First-principles data

crystal  symmetry  system  method  remark  result
rock-salt SrTe  Fm-3m  I substituting for Te, 1 in 16  LDA  doubtful: it includes the strain energy of another functional's geometry  substitution energy 0.41 eV
tetragonal LaYP2O8  #119  -  HSE06  -  computed widest gap near the Fermi level 7.445 eV; computed gap between filled and empty levels 7.445 eV
HfTiSi2  Pmc21  (010) surface, 5.1 Å film  PBE  -  mean distance to the nearest neighbour 2.521 Å; distance between the film's outermost nuclei 4.291 Å; shortest distance between two atoms 2.398 Å
rhombohedral Ga3AlP3As  #160  neutral Va(P) defect (site 3 of 3), periodic cell with 32 atoms  LDA  doubtful  net spin moment of the cell 0.000 μB; largest spin moment on one atom 0.000 μB
Ga2AlN3  P3m1  neutral Al vacancy (site 2 of 2), 36-atom cell  PBE  -  mean outward shift of the defect site's first shell of neighbours 0.294 Å; largest shift of a host atom 0.304 Å
orthorhombic ZrTiSi4  #38  neutral Va(Ti) defect, 30-atom supercell, referenced to the pure elements  SevenNet-0 (machine-learned potential)  -  formation energy 2.94 eV
CdZnO2  -  thin film exposing the (11-20) face, thickness ≈ 8 Å, indices referred to the ordered cell, Mg substituted for the outermost Cd  HSE06@PBE  -  ionization energy 6.99 eV
ZnCd2Mn3Te6  P312  -  LDA  not the ground state; doubtful: it includes the strain energy of another functional's geometry  formation energy 0.14 eV/atom